First-principles data

Hf on C's site in 4H-SiC [P63mc] (on the 2b site with 4 Si neighbours at a mean 1.88 Å) was studied in r2SCAN, where its nearest-neighbour distance dNN of Hf (neighbour: C), charge +3 equals 2.18 Å, its magnitude of the Hf displacement from its lattice site for defect charge +3 equals 1.54 Å, its nearest-neighbour distance dNN of Hf (neighbour: C), charge +2 equals 2.18 Å, its magnitude of the Hf displacement from its lattice site for defect charge +2 equals 1.50 Å, its nearest-neighbour distance dNN of Hf (neighbour: C), charge +1 equals 2.23 Å and its magnitude of the Hf displacement from its lattice site for defect charge +1 equals 1.45 Å.